DFT results

ordered SnW0.5Mo0.5S4 (space group P3m1)
functional: DFT (LDA)
remark: doubtful: it includes the strain energy of another functional's geometry
formation energy: -0.5 eV/atom

ordered ZnS0.4Se0.4Te0.2 (space group Imm2)
functional: r2SCAN+rVV10
formation energy: -0.8 eV/atom